Computed values

## hexagonal La2O3 in P-3m1, Bi on La's site
DFT-r2SCAN results
remark: this charge state isn't settled
shortest Bi–O separation, defect charge +2: 2.13 angstrom
displacement of Bi from the lattice site in charge state +2: 0.24 angstrom

## ZrO₂ in Pca2₁, #29, Bi on the Zr site
DFT-HSE06 results
shortest Bi–O separation, defect charge +1: 2.04 angstrom
displacement of Bi from the lattice site in charge state +1: 0.05 angstrom
shortest Bi–O separation, defect charge -1: 2.19 angstrom
displacement of Bi from the lattice site in charge state -1: 0.09 angstrom

## ZnInGaO₄ in R3m, #160, Bi on the Zn site
DD-RSH-CAM results
shortest Bi–O separation, defect charge +3: 1.98 angstrom
displacement of Bi from the lattice site in charge state +3: 0.06 angstrom
shortest Bi–O separation, defect charge +2: 2.08 angstrom
displacement of Bi from the lattice site in charge state +2: 0.01 angstrom
shortest Bi–O separation, defect charge +1: 2.17 angstrom
displacement of Bi from the lattice site in charge state +1: 0.03 angstrom